Simulation summary

With MACE-MPA-0 (machine-learned potential), we obtain for HfTi4Nb2N7 [R3m] a lowest optical phonon at the zone centre (negative if imaginary) of 69.47 cm⁻¹.
Calculations on ZrRu3C [#221] (pressure: 4 GPa) with PET-OMat-S (machine-learned potential) yield a lowest optical phonon at the zone centre (negative if imaginary) of 161.4 cm⁻¹.
With revPBE, we obtain for TiSiO4 [#65] a lowest optical phonon at the zone centre (negative if imaginary) of -42.47 cm⁻¹.
Calculations on InVO4 [#63] with DFT-PBEsol yield a lowest optical phonon at the zone centre (negative if imaginary) of 101.9 cm⁻¹, a mean electronic relative permittivity of 4.138 and a long-wavelength refractive index (mean over directions) of 2.034.
Calculations on RhPtGa2 [#123] with DFT-PBEsol yield a lowest optical phonon at the zone centre (negative if imaginary) of 73.76 cm⁻¹.
With PBE+D3(BJ), we obtain for tetradymite-type Sb2SeTe2 a lowest optical phonon at the zone centre (negative if imaginary) of 49.41 cm⁻¹.
With PET-OMAD-S (machine-learned potential), we obtain for Al2PAs [P-4m2] a lowest optical phonon at the zone centre (negative if imaginary) of 79.36 cm⁻¹.
With Stillinger-Weber (force field), we obtain for Zn2HgS2Se [#156] a lowest optical phonon at the zone centre (negative if imaginary) of 58.98 cm⁻¹.
Calculations on Be2GaN2Cl [#187] (lattice fixed to that of Be2LuN2Cl) with DFT-PBE yield a lowest optical phonon at the zone centre (negative if imaginary) of -296.2 cm⁻¹.
Calculations on In2NP [P3m1] (+4.5% shear strain between [1-100] and [0001]) with PET-MAD-S 1.6 (machine-learned potential) yield a lowest optical phonon at the zone centre (negative if imaginary) of 68.26 cm⁻¹.
With GFN1-xTB (tight binding), we obtain for In3BN4 [#156] a lowest optical phonon at the zone centre (negative if imaginary) of -323.7 cm⁻¹.
With DFT-PBEsol, we obtain for Al3PAs2 [#44] a lowest optical phonon at the zone centre (negative if imaginary) of 91.98 cm⁻¹, a mean electronic relative permittivity of 9.140 and a long-wavelength refractive index (mean over directions) of 3.023.
Calculations on LiCaCuAl [#216] with SevenNet-l3i5 (machine-learned potential) yield a lowest optical phonon at the zone centre (negative if imaginary) of 116.6 cm⁻¹.
Calculations on an atomically thin sheet of SnO (+1% in-plane biaxial strain) with DFT-PBE (remark: doubtful: the differences between the cells may be largely numerical noise or rounding) yield a lowest optical phonon at the zone centre (negative if imaginary) of 87.74 cm⁻¹.
Calculations on Ag2Se [I4/mmm] (+0.5% biaxial strain in the (001) plane) with PET-OMat-S (machine-learned potential) yield a lowest optical phonon at the zone centre (negative if imaginary) of 33.81 cm⁻¹.
With rev-vdW-DF2, we obtain for NbS2 [P-3m1] a lowest optical phonon at the zone centre (negative if imaginary) of 219.1 cm⁻¹.
With Stillinger-Weber (force field), we obtain for ordered Cd0.8Hg0.2Se [#160] a lowest optical phonon at the zone centre (negative if imaginary) of 35.14 cm⁻¹.
With SevenNet-0 (machine-learned potential), we obtain for Ga [#64] (-1% isotropic strain within the (100) plane) (remark: doubtful: it relaxed to a cell whose proportions differ from the given one's by over 8%) a lowest optical phonon at the zone centre (negative if imaginary) of 58.14 cm⁻¹.
With DFT-PBEsol, we obtain for Ca2AlTaO6 [#123] a lowest optical phonon at the zone centre (negative if imaginary) of -95.12 cm⁻¹, a mean electronic relative permittivity of 4.584, a long-wavelength refractive index (mean over directions) of 2.141 and a birefringence (extraordinary less ordinary index) of -0.026.
Calculations on PbSnTe2 [#166] with DFT-PBE yield a lowest optical phonon at the zone centre (negative if imaginary) of -28.25 cm⁻¹.
Calculations on HfTeF2 [P4/mmm] (-1% biaxial strain in the (001) plane) with PET-MAD-S 1.6 (machine-learned potential) yield a lowest optical phonon at the zone centre (negative if imaginary) of 25.34 cm⁻¹.
With DFT-PBEsol, we obtain for Hf3ZrO8 [Amm2] (+3% uniaxial strain along [001]) a lowest optical phonon at the zone centre (negative if imaginary) of 64.68 cm⁻¹, a mean electronic relative permittivity of 5.186 and a long-wavelength refractive index (mean over directions) of 2.277.
With DFT-PBEsol, we obtain for rock-salt CsCl [#225] (-1% isotropic strain within the (001) plane) a lowest optical phonon at the zone centre (negative if imaginary) of 93.97 cm⁻¹, a mean electronic relative permittivity of 2.526, a long-wavelength refractive index (mean over directions) of 1.589 and a birefringence (extraordinary less ordinary index) of -0.006. Measurements on unstrained CsCl (Pm-3m) find an electronic permittivity of 2.62 (square of refractive index). Measurements on unstrained CsCl (rock-salt, Fm-3m) find a refractive index of 1.531 (at 656 nm, high-temperature phase).
With SevenNet-l3i5 (machine-learned potential), we obtain for MoOSe [#198] a lowest optical phonon at the zone centre (negative if imaginary) of -363.0 cm⁻¹.